Simulation summary

Ba3 Mn1 O6 Sb2 in #164, P = 6 GPa
functional: DFT-LDA
near-Fermi-level density of states (DOS, window half-width ≈ 0.4 eV): 0.192 states/eV per atom
DOS spin polarization near E_F: 17.83 %
max. atomic spin moment m_s: 4.074 μB

Al2 Ga1 Ge1 Rh1 Sc3 Sn1 in #46
functional: r²SCAN+rVV10
near-Fermi-level density of states (DOS, window half-width ≈ 0.4 eV): 0.332 states/eV per atom